Computed values

With r²SCAN+rVV10, we obtain for the reaction SiHCl3(g) → SiHCl2* + Cl* (dissociative adsorption; the two halves go to the two atoms of one dimer) at whichever two nearby dimer atoms give the lowest path (bare Si and bare Si) on clean Si(001)-2x1 with its in-plane lattice constant changed by +1.5% (2.44 nm² cell) a length of the new Si-Si bond in the product of 2.33 Å and a length of the new Cl-Si bond in the product of 2.08 Å. Calculations on a C atom (bonded to H and 2 C) of intact adsorbed acetylacetone (enol) on F-terminated amorphous Al₂O₃ (7.2 F nm⁻²) (coverage 0.90 per nm²) with PBEsol ΔSCF on r²SCAN+rVV10 geometries (remark: its lab check passed, but had no case like this; one small patch, and a learned potential made the glass; the surface is metastable, as it has a lower form) yield a core-level C 1s binding energy (from the vacuum level of the adsorbate-free surface, calibrated to one measured line) of 291.16 eV. With HSE06-D3//r²SCAN+rVV10, we obtain for AlCl₃ adsorbed on α-cristobalite SiO₂(101) with 4.9 F per nm² (coverage 0.61 per nm², intact) (remark: not checked against measurements) an adsorption energy (against half a free Al2Cl6 molecule) of -0.04 eV. With rev-vdW-DF2, we obtain for Cu(P(CH3)3) adsorbed on Al-terminated θ-CuAl2(001) (remark: this method missed its lab check) a formation energy (against Cu(s), CH4(g), PH3(g) and H2(g)) of 0.05 eV. With HSE06 (relaxed in HSE06), we obtain for a substitutional fluorine impurity (F_O) in amorphous InGaZnO₄ (at an O site originally bonded to Zn at 1.92 Å, Zn at 1.95 Å, In at 2.09 Å, Zn at 2.22 Å, Fermi level at the conduction band minimum, against ½F2 and ½O2) (remark: a learned potential made the glass; not checked against measurements; one site in one model) a formation energy (charge +1) of -1.07 eV. Calculations on the elementary step CHCHCHCHCHC* → CHCHCH* + CHCHC* on TiN(100) with mixed N/Ti termination with rev-vdW-DF2 (remark: not checked against measurements) yield a reaction energy (each species adsorbed separately) of 1.42 eV. With rev-vdW-DF2, we obtain for NiHCl on the Al/Ni-terminated (110) surface of NiAl a shortest bond from adsorbate Ni to surface Al of 2.31 Å, a shortest bond from adsorbate Ni to surface Ni of 2.48 Å, a shortest bond from adsorbate Cl to surface Ni of 2.42 Å, a shortest bond from adsorbate H to surface Ni of 1.63 Å, a Ni-Cl bond length within the adsorbate of 2.14 Å and a Ni-H bond length within the adsorbate of 1.58 Å. With ωB97X-D3(BJ), we obtain for the gas-phase reaction MoOCl4 + Si(NH2)(OSiH3)3 → Mo(NHSi(OSiH3)3)(OH)Cl4 (second reactant: a molecular model of an amino group on oxide; surface modeled: silicon oxynitride) a Hirshfeld charge on the Mo in the product of 0.81 e. Calculations on the reaction CCCO* → C2* + CO* on Rh(211) with harmonic transition-state theory on optB88-vdW//rev-vdW-DF2 (remark: the same calculation in rev-vdW-DF2 missed its lab check on barriers) yield a log10 of the forward rate constant in s⁻¹ (200 °C) of 8.2, a log10 of the forward rate constant in s⁻¹ (300 °C) of 9.1, a log10 of the forward rate constant in s⁻¹ (400 °C) of 9.8 and a log10 of the backward rate constant in s⁻¹ (300 °C, per site at unit coverages) of 1.7. Calculations on a free-standing (100) slab of tetragonal (P42/nmc) ZrO₂ with 8 cation layers (indexed on a 3.6 × 3.6 × 5.2 Å cell, with 1 NH3 taken up on each face per 37 Å² cell) with r²SCAN+rVV10 (remark: not checked against measurements; it may have no barrier to the lower form; sensitive to the arrangement of H; only metastable; the k-mesh can miss a band edge) yield an ionisation energy (face with the higher vacuum level) of 6.13 eV, an ionisation energy (face with the lower vacuum level) of 5.18 eV, an electron affinity (face with the higher vacuum level) of 2.68 eV, an electron affinity (face with the lower vacuum level) of 1.74 eV and a calculated band gap (counting any surface states) of 3.44 eV. Calculations on the gas-phase addition RuO4 + H2 → RuO2(OH)2 with transition-state theory with Eckart tunneling on PBE0-D3(BJ)//ωB97X-D3(BJ) (remark: not checked against measurements; may be far slower at low pressure) yield a log10 of the rate constant in cm³ molecule⁻¹ s⁻¹ (100 °C, high-pressure limit) of -18.1, a log10 of the rate constant in cm³ molecule⁻¹ s⁻¹ (200 °C, high-pressure limit) of -16.8, a log10 of the rate constant in cm³ molecule⁻¹ s⁻¹ (300 °C, high-pressure limit) of -15.9 and a log10 of the rate constant in cm³ molecule⁻¹ s⁻¹ (400 °C, high-pressure limit) of -15.2. With r²SCAN+rVV10, we obtain for Te-doped tetragonal HfO₂ (P42/nmc) with 3.12% of the cation sites substituted (stress-free, one quasi-random Hf31TeO64 cell) (remark: the tetragonal cell is distorted, and is tetragonal only on average; the atoms moved further after the cell was relaxed, which leaves some stress) an effective coordination number of Te of 4.8, a mean bond length of Te of 2.080 Å, an effective coordination number of Hf of 6.5, a mean bond length of Hf of 2.129 Å, an effective coordination number of O of 3.2 and a mean bond length of O of 2.129 Å. Calculations on the reaction [C5H9O2]* + Hf(NMe2)4 → NMe2* + [C5H9O2]Hf(NMe2)3* (Hf(NMe2)4 = tetrakis(dimethylamido)hafnium) at a full inhibitor layer of pivalic acid (bound by tBuCOOH → C5H9O2* + ½ H2; 3.8 per nm²) on bare Ru(0001) (1.57 nm² cell) with rev-vdW-DF2//r²SCAN+rVV10 (remark: not checked against measurements) yield a transition-state energy (relative to the separated reactants) of 2.03 eV and an activation barrier (from the adsorbed state) of 2.61 eV. Calculations on V_O defect in amorphous In-Zn oxide, In/Zn = 1/2 (156-atom sample no. 2) with r²SCAN + transition-state theory (remark: a learned potential made the glass; not checked against measurements; corrected for the glass's own relaxation) yield a log10 of the defect's diffusivity in cm²/s (charge +2, at 100 °C) of -17.4, a log10 of the defect's diffusivity in cm²/s (charge +2, at 200 °C) of -13.7, a log10 of the defect's diffusivity in cm²/s (charge +2, at 300 °C) of -11.3 and a log10 of the defect's diffusivity in cm²/s (charge +2, at 400 °C) of -9.6. Calculations on a foreign Pb atom on the (100) crystal face of Cu (copper) (space group Fm-3m) (unreconstructed, with the step along [011], on the vicinal (9 -1 1) surface with terraces 11.4 Å wide, one Pb per 7.6 Å of step, relative to Pb in place of a top-layer Cu atom in the terrace's middle) with RPBE on rescaled PBEsol geometries (remark: not checked against measurements) yield a site energy (in place of a step-edge Cu atom) of -0.07 eV, a site energy (in place of a top-layer Cu atom at the step's foot) of 0.52 eV, a site energy (attached to the step as an adatom, with the extra Cu atom at the bulk's energy) of -0.03 eV and a site energy (as an adatom on the terrace, with the extra Cu atom at the bulk's energy) of 0.24 eV. With DFT-r2SCAN, we obtain for the point defect Cu(Sc) in Al₃Sc (scandium trialuminide) (space group Pm-3m) a relaxation volume (216-site supercell) of -4.4 Å³, a distance from the defect atom to the nearest Al atom of 2.55 Å, a displacement of the Cu defect atom from the center of its site of 0.50 Å and a Bader charge of the Cu defect atom of -0.96 e. With DFT-r2SCAN, we obtain for an In atom (with a share of the trapped electrons; neighbours O at 2.14, 2.18, 2.33 and 2.60 Å; nearest metal In at 2.81 Å; 4.12 Å from the defect) at interstitial H (charge -1; as a hydroxyl; nearest metals Zn at 2.3 Å, Zn at 2.4 Å, In at 2.5 Å, In at 2.7 Å and In at 3.3 Å) in non-crystalline In–Ga–Zn oxide with [In]:[Ga]:[Zn] = 2:1:2 (remark: such values missed their lab check, which had only other elements; a learned potential made the glass; metals trap two of the electrons, and in HSE06 such forms are almost never as stable as charge +1; includes a lasting rearrangement of the glass) a quadrupole coupling C_Q of ¹¹⁵In of -319 MHz and a field-gradient asymmetry η of 0.57. With DD-r²SCAN, we obtain for the point defect Feᵢ in beta-silicon nitride (space group P6₃/m) (net spin 3 μB at charge -1 and 2 μB at charge -2, in a metastable form at charge -2) (remark: a real capture probably passes through an excited state; such barriers missed their lab check, and real ones can be far lower) a classical capture barrier from the configuration-coordinate curves (electron capture at charge -1) of 0.12 eV and a Marcus capture barrier (electron capture at charge -1) of 0.05 eV. Calculations on atomic hydrogen adsorbate on unpassivated Cu₂O(111) (coverage 0.81 per nm²) with r²SCAN+rVV10 (remark: distant slab atoms move, so it may depend on the cell's size; the surface is metastable, as it has a lower form) yield a net Bader charge on the adsorbate of -0.26 e, a vacuum level shift on adsorption of 0.06 eV and a magnitude of the adsorbate's Hirshfeld spin moment of 0.05 μB. Calculations on the gas-phase reaction ZnEtCl → ZnEt + Cl with a collision-limit estimate on PBE0-D3(BJ) (remark: not checked against measurements) yield a log10 of an upper bound on the high-pressure rate constant in s⁻¹ (200 °C) of -32.2, a log10 of an upper bound on the high-pressure rate constant in s⁻¹ (300 °C) of -23.6 and a log10 of an upper bound on the high-pressure rate constant in s⁻¹ (400 °C) of -17.6. With ωB97M-V/SMD//B3LYP-D4 with no outer waters and a literature proton hydration energy, we obtain for the formation of [SbF₂(OH)₂]⁻ from aqueous [SbF₂(OH)(H₂O)₂] with release of H₂O and H⁺ (remark: this method missed its lab check; the method's mean absolute error on like measurements is 4.1 log units) a pKa at 25 °C of 2.7 and a standard Gibbs energy of reaction at 25 °C of 15.3 kJ/mol. With one-shot HSE06 on r²SCAN+rVV10 orbitals and geometries, we obtain for a c-HfO₂ (111) slab in vacuum (Fm-3m, 5 cation layers) (at +1.5% biaxial strain, bare, held to its symmetry) (remark: not checked against measurements; keeps its phase only while its symmetry is held; the k-mesh can miss a band edge) an electron affinity (from the bulk band edge, mean of both faces) of 2.34 eV. With ωB97M-V//ωB97X-D3(BJ), we obtain for the gas-phase dissociative electron attachment e⁻ + WF6(NHMe2) → WF6⁻ + HNMe2 (remark: not checked against measurements) a thermochemical threshold energy at 0 K of -2.52 eV. With transition-state theory on r²SCAN+rVV10, we obtain for the reaction Hf(NEtMe)4 → Hf(NEtMe)3* + NEtMe* (with further changes of bonds; Hf(NEtMe)4 = tetrakis(ethylmethylamido)hafnium) on bare C54-TiSi₂(001) slab (1.57 nm² cell, gas at 10 Pa) (remark: this method missed its lab check on sticking probabilities; includes a rearrangement of the surface; other bonds change too; the saddle may be that of another motion; the slab has a lower form) a log10 of the prefactor of the reaction from the adsorbed state in s⁻¹ (250 °C) of 13.6 and a log10 of the rate constant of the reaction from the adsorbed state in s⁻¹ (250 °C) of 8.8. With harmonic transition-state theory on RPBE//rev-vdW-DF2, we obtain for the Al–Br scission step Al(N(CH₃)₂)Br(a) → Al(N(CH₃)₂)(a) + Br(a) on the γ-TiAl(110) slab with Al termination a log10 of the forward rate constant in s⁻¹ (200 °C) of 4.7, a log10 of the forward rate constant in s⁻¹ (300 °C) of 6.1, a log10 of the forward rate constant in s⁻¹ (400 °C) of 7.0 and a log10 of the backward rate constant in s⁻¹ (300 °C, per site at unit coverages) of 12.6. With transition-state theory on optB88-vdW//r²SCAN+rVV10 (no better than guessing on published processes), we obtain for the initial uptake of bis(cyclopentadienyl)dimethylhafnium with no inhibitor on pristine Cu(111) compared to a-HfO₂ with a surface OH density of 6.7 per nm² (precursor at 10 Pa) (remark: r2SCAN+rVV10 missed its lab check on sticking probabilities; first steps on ideal surfaces, not a film's selectivity; one patch of a glass that a learned potential made; the limits are for a further step that takes 1 s or no time; this approach missed its lab check on selectivity; uptake on Cu(111) may be too high) a lower limit of log10 of the uptake rate on Cu(111) over that on HfO2 (150 °C) of -11.8, a lower limit of log10 of the uptake rate on Cu(111) over that on HfO2 (250 °C) of -8.4, a lower limit of log10 of the uptake rate on Cu(111) over that on HfO2 (350 °C) of -7.0, a upper limit of log10 of the uptake rate on Cu(111) over that on HfO2 (150 °C) of -4.6, a upper limit of log10 of the uptake rate on Cu(111) over that on HfO2 (250 °C) of -3.6 and a upper limit of log10 of the uptake rate on Cu(111) over that on HfO2 (350 °C) of -2.9. With r²SCAN on r²SCAN+rVV10 geometries, we obtain for a C atom (bonded to N and 2 C; C-N 1.30 Å, C-C 1.43 to 1.51 Å) of gaseous N,N'-dimethyl-2,4-pentanediimine (enamine) (Hnacnac) (isolated molecule) a Bader charge of C (ground state) of 0.69 e and a Bader charge of C (with the core hole, counting its charge) of -0.63 e. Calculations on Ta-substituted 2H-WS₂ (P63/mmc, 4.17% of W replaced, N_Ta = 7.7×10²⁰ cm⁻³) (bulk layered crystal, periodic array of neutral dopants, at the undoped r2SCAN+rVV10 lattice) with r²SCAN on r²SCAN+rVV10 geometries (remark: the same calculation in HSE06 missed its lab check) yield a change from spin-orbit coupling in the optical effective mass (undoped host with as many holes in rigid bands) of 0.0 %. With a collision-limit estimate on r²SCAN-D4//PBE0-D3(BJ), we obtain for the gas-phase reaction Al(EtCp)3 → Al(EtCp)2 + EtCp (remark: not checked against measurements) a log10 of an upper bound on the high-pressure rate constant in s⁻¹ (200 °C) of -7.1, a log10 of an upper bound on the high-pressure rate constant in s⁻¹ (300 °C) of -2.2 and a log10 of an upper bound on the high-pressure rate constant in s⁻¹ (400 °C) of 1.3. With PBEsol + Boltzmann transport with a constant mean free path, we obtain for LiAuSn (space group P6₃/mmc) (r2SCAN structure) (remark: the same calculation in r2SCAN missed its lab check) an apparent carrier density from the size of the mean Hall coefficient at 295 K of 3.60 ×10²² cm⁻³ and a Hall mobility at 295 K per nm of mean free path of 1.30 cm²/(V s). Calculations on interstitial H in zinc-blende CdTe (space group F-43m) (charge +1, C3v symmetry) with PBEsol at r²SCAN's lattice yield a bond length H-Te (at the defect, 64-site cell, one k-point) of 1.695 Å. With HSE06-D3//r²SCAN+rVV10, we obtain for InMe3 adsorbed on hydroxylated rutile SnO2(110), with 4.7 terminal OH and 4.7 bridging OH per nm² (coverage 0.78 per nm², intact) (remark: not checked against measurements; depends on the slab's thickness; at best metastable, as a reacted form is lower in r2SCAN+rVV10) an adsorption energy (negative if bound) of -0.92 eV.